First-principles data

With DFT (LDA), we obtain for K$_{2}$HSBr in P2$_{1}$/m, #11 a m$_{h}$* (harmonic average over directions) of 1.404 m0.
With SCAN, we obtain for Cs2PtH6 in Fm-3m an atomic volume of 20 Å3/atom.